Computed values

Zn2CrSbO6 (P21/m); r²SCAN+U shifted to the HSE06 gap; n(589 nm) at 30° from the a axis 2.11; refractive index nb at 589 nm 2.12; n(589 nm) at 30° from c 2.13
C6H10Cl6O2 (P21/c); r²SCAN+rVV10; conduction-band effective mass 5.50 mₑ
Mg3GeTe4 (I-42m); r²SCAN+rVV10; NN Mg–Te separation 2.78 Å; NN Ge–Te separation 2.90 Å
Mn5Ru6Si (Immm); DFT (r2SCAN); number of electrons in occupied 3d states per Mn atom 5.5; occupied Mn 3d band center relative to the Fermi level -2.91 eV; number of electrons in occupied 4d states per Ru atom 7.5; occupied Ru 4d band center relative to the Fermi level -2.76 eV; number of electrons in occupied 3p states per Si atom 2.8; occupied Si 3p band center relative to the Fermi level -4.46 eV